crystal	case	method	closest lead–sulfur distance, charge state +2 [Å]	displacement of Pb from the lattice site in charge state +2 [Å]	closest lead–sulfur distance, charge state +1 [Å]	displacement of Pb from the lattice site in charge state +1 [Å]	closest lead–sulfur distance, charge state 0 [Å]	displacement of Pb from the lattice site in charge state 0 [Å]
sphalerite (zinc sulphide)	lead at the zinc position (Pb_Zn)	DD-RSH-CAM	2.48	0.05	2.59	0.04	2.68	0.23